When the reaction Ni(Me-amd)2(g) + 3/5 Si2H6(g) → Ni(s) + 6/5 [CH3][N]1[SiH]2[N]([CH3])[C]12[CH3](g) + 4/5 C2H6(g) + 8/5 CH2NH(g) (Me-amd: N,N'-dimethylacetamidinate) is calculated with r2SCAN+rVV10//rev-vdW-DF2 (remark: this method missed its lab check, putting depositions too far uphill), the reaction energy (electronic) is 0.62 eV, the ΔG_rxn (200 °C, each gas at 1 bar) is -0.87 eV, the ΔG_rxn (300 °C, each gas at 1 bar) is -1.19 eV and the ΔG_rxn (400 °C, each gas at 1 bar) is -1.50 eV.